{"compound": "AB-type thermal ALD of Rh on Rh(100) (A = Rh(EtCp)(chd), B = O3)", "system": "doses: 10 Pa for 2 s then 100 Pa for 10 s, with 5 s purges, chd: 1,3-cyclohexadiene", "method": "a mean-field microkinetic model on RPBE//rev-vdW-DF2 (worse than guessing on published processes)", "remark": "this model missed its lab check; the model has no sink for the precursor's carbon, so any that stays limits growth; saturation is unsure, as dense layers rebuild the surface; no growth of Rh, with solid RhO2 favoured; that may be false, as this functional puts deposition too far uphill", "net Rh deposition per ALD cycle at 100 °C [atoms/nm²]": 0.00}